With r2SCAN, we obtain for SnNa8Si6O18 (R-3m) a mean atoms-in-molecules (AIM) basin volume for Na of 8.2 Å³, a mean atoms-in-molecules (AIM) basin volume for Sn of 9.7 Å³, a mean atoms-in-molecules (AIM) basin volume for Si of 2.8 Å³ and a mean atoms-in-molecules (AIM) basin volume for O of 16.8 Å³.
With r2SCAN+rVV10, we obtain for BiTl3Se4 (R-3m) a reflectance at 450 nm of 52 %, a reflectance at 550 nm of 47 %, a reflectance at 633 nm of 45 % and a reflectance at 650 nm of 43 %.
With r2SCAN, we obtain for BiAl2Pd9 (P4/mmm) an unscreened intraband plasma energy of 3.37 eV, a minimum unscreened plasma energy over polarizations of 3.31 eV, a −ε_1/ε_2 at 633 nm of 0.17, a solar-weighted absorptance of an optically thick sample of 37 %, a luminous transmittance T_lum for a 10 nm thin film of 15 % and a hyperbolic spectral bandwidth Δ(ħω) of 0.00 eV.
Calculations on MoTa7 (Pmmm) with r2SCAN yield a small-sphere absorption in water over the 400–700 nm range of 16 μm²/μm³ and a small-sphere absorption in water over the 700–1350 nm range of 4.7 μm²/μm³.
Calculations on ZnEuPH (P6_3mc) with r2SCAN yield a Zn–H nearest-neighbor distance of 1.70 Å, a Zn–P nearest-neighbor distance of 2.42 Å and a Eu–H nearest-neighbor distance of 2.46 Å.
Calculations on MgC2O4·2H2O (Fddd) with r2SCAN+rVV10 yield a 1s-projected electron count per H site in the occupied bands of 0.4, a centre of gravity of the occupied H 1s states with respect to the top of the valence band of -6.67 eV, a 2p-projected electron count per C site in the occupied bands of 1.9, a centre of gravity of the occupied C 2p states with respect to the top of the valence band of -5.97 eV, a 2p-projected electron count per O site in the occupied bands of 4.9 and a centre of gravity of the occupied O 2p states with respect to the top of the valence band of -3.10 eV.
Calculations on ScZr2Sn2 (P4/mbm) with r2SCAN yield an interband imaginary permittivity ε″ at 0.5 eV of 54, an interband imaginary permittivity ε″ at 0.75 eV of 35, an interband imaginary permittivity ε″ at 1 eV of 31, an interband imaginary permittivity ε″ at 1.25 eV of 29, an interband imaginary permittivity ε″ at 1.5 eV of 17 and an interband imaginary permittivity ε″ at 2 eV of 17.
With r2SCAN, we obtain for Pt7Pd2Sr3 (R-3m) a small-sphere absorption in water over the 400–700 nm range of 19 μm²/μm³ and a small-sphere absorption in water over the 700–1350 nm range of 4.3 μm²/μm³.
With r2SCAN, we obtain for Sc4C2SbS (P-6m2) an elastic stiffness constant C11 of 229 GPa, an elastic stiffness constant C12 of 70.4 GPa, an elastic stiffness constant C13 of 57.0 GPa, an elastic stiffness constant C33 of 231 GPa and an elastic stiffness constant C44 of 72.0 GPa.
Calculations on C5H7AgO2 (P2_1/c) with r2SCAN+rVV10 yield an elastic stiffness constant C44 of 8.6 GPa, an elastic stiffness constant C55 of 6.6 GPa, an elastic stiffness constant C66 of 9.6 GPa, an elastic stiffness constant C15 of 3.3 GPa, an elastic stiffness constant C25 of -1.5 GPa and an elastic stiffness constant C35 of 4.7 GPa.
With r2SCAN, we obtain for Y2PdPt2 (P4/mbm) a Fermi-level DOS projected onto Y 4d orbitals (per eV per Y atom) of 0.47, a Fermi-level DOS projected onto Pd 4d orbitals (per eV per Pd atom) of 0.23 and a Fermi-level DOS projected onto Pt 5d orbitals (per eV per Pt atom) of 0.14.
Calculations on RhAlCl6 (C2) with r2SCAN + SOC yield a valence-band spin splitting of 5 meV, a valence-band spin-splitting constant of 0.08 eV Å and a magnitude of the conduction-band spin splitting of 4 meV.
Calculations on Au2Pd9Zr (P4/mmm) with r2SCAN yield a Pd–Au nearest-neighbor distance of 2.79 Å, a nearest-neighbour Pd–Pd distance of 2.79 Å and a Zr–Pd nearest-neighbor distance of 2.79 Å.
With r2SCAN, we obtain for RhZr2Ge (Pmc2_1) a principal EFG component V_zz at the Rh site of 5.56 ×10²¹ V/m², a η_Q(Rh) of 0.56, a principal EFG component V_zz at the Ge site of 1.94 ×10²¹ V/m², a η_Q(Ge) of 0.45, an abs(C_Q) for Ge of 9.21 MHz and a max. NQR freq. (Ge) of 1.51 MHz.
With r2SCAN+rVV10, we obtain for Pb2RaSe3 (Immm) an average partial charge on radium by Bader partitioning of 1.45 e, an average partial charge on lead by Bader partitioning of 0.94 e and an average partial charge on selenium by Bader partitioning of -1.11 e.
Calculations on Zr2Sc3S8 (C2/m) with r2SCAN yield a formation energy from the elements of -1.96 eV/atom.
With r2SCAN, we obtain for Cr4AlC2P (P-6m2) an average partial charge on chromium by Bader partitioning of 0.93 e, an average partial charge on aluminum by Bader partitioning of 0.20 e, an average partial charge on carbon by Bader partitioning of -1.52 e and an average partial charge on phosphorus by Bader partitioning of -0.86 e.
Calculations on europium-151 Mössbauer spectra of Eu3B4H12O3 (Cmc2_1) with r2SCAN yield an average Mössbauer isomer shift (IS) referenced to EuF3 of -13.9 mm/s.
With r2SCAN+rVV10, we obtain for neptunium-237 Mössbauer spectra of NpI2Cl5 (P-1) an average Mössbauer isomer shift (IS) referenced to NpAl2 of -5 mm/s.
Calculations on quadruple perovskite Fe4Cu3NdO12 with r2SCAN+U (remark: 4f moments left out) yield a volume scaling exponent of the magnetic moment of 0.13 and a bulk modulus (K) of 209 GPa.
With r2SCAN, we obtain for Np2Ag3LiS6 (C2/m) a principal EFG component V_zz at the Li site of 0.022 ×10²¹ V/m², a η_Q(Li) of 0.66, an abs(C_Q) for Li of 0.021 MHz and a max. NQR freq. (Li) of 0.011 MHz.
Calculations on Bi2Ca2Sr (P-3m1) with r2SCAN+rVV10 yield an n-type DOS effective mass of 1.5 mₑ, an effective DOS N_c (T = 300 K) of 4.7e+19 cm⁻³, a ΔE to next CB of 0.66 eV, a hole effective mass m_h* of 0.51 mₑ, a m_dh* of 0.90 mₑ and a VB effective density of states at room temperature of 2.1e+19 cm⁻³.
Calculations on CdNi4Y (F-43m) with r2SCAN yield a 4d-projected electron count per Y site in the occupied bands of 2.7, a centre of gravity of the occupied Y 4d states with respect to the Fermi energy of -2.60 eV, a 3d-projected electron count per Ni site in the occupied bands of 8.9, a centre of gravity of the occupied Ni 3d states with respect to the Fermi energy of -1.71 eV, a 4d-projected electron count per Cd site in the occupied bands of 9.9 and a centre of gravity of the occupied Cd 4d states with respect to the Fermi energy of -9.12 eV.
Calculations on BiP2O6 (Cmcm) with HSE06 yield a calculated fundamental gap including spin–orbit effects of 0.00 eV.
Calculations on RbKS2 (P-62m) with r2SCAN+rVV10 yield a principal EFG component V_zz at the Rb site of -0.98 ×10²¹ V/m², a η_Q(Rb) of 0.43, an abs(C_Q) for Rb of 3.16 MHz, a max. NQR freq. (Rb) of 1.63 MHz, a principal EFG component V_zz at the K site of -0.11 ×10²¹ V/m² and a η_Q(K) of 0.46.
Calculations on Mo2WTe6 (P-6m2) with r2SCAN+rVV10 yield an electron eff. mass (ab plane) of 0.57 mₑ and an electron effective mass along c of 0.68 mₑ.
Calculations on C5H6AgClN4O6 (P-1) with r2SCAN + SOC yield a valence-band spin splitting of 0.00 meV, a valence-band spin-splitting constant of 0.00 eV Å, a magnitude of the conduction-band spin splitting of 0.00 meV and a conduction-band spin-splitting coefficient α of 0.00 eV Å.
Calculations on K3AsBr6 (P2_1/c) with HSE06 yield a calculated band gap of 3.87 eV.
With r2SCAN+rVV10, we obtain for C14H17IO3 (P-1) a splitting of the top two valence bands of 0.01 eV.
Calculations on Pt4Pd5Fe2 (P2/m) with r2SCAN yield a Fermi-level DOS projected onto Fe 3d orbitals (per eV per Fe atom) of 0.70, a Fermi-level DOS projected onto Pd 4d orbitals (per eV per Pd atom) of 0.88 and a Fermi-level DOS projected onto Pt 5d orbitals (per eV per Pt atom) of 0.71.
Calculations on LiAgBr4 (C2/c) with r2SCAN+rVV10 yield a distance to the convex hull of 45 meV per atom, an E_coh per atom of 2.47 eV/atom and a ρ of 4.54 g/cm³.
With r2SCAN + SOC, we obtain for C24H14F12N4O8Rh2 (P-1) a valence-band spin splitting of 0.00 meV, a valence-band spin-splitting constant of 0.00 eV Å, a magnitude of the conduction-band spin splitting of 0.00 meV and a conduction-band spin-splitting coefficient α of 0.00 eV Å.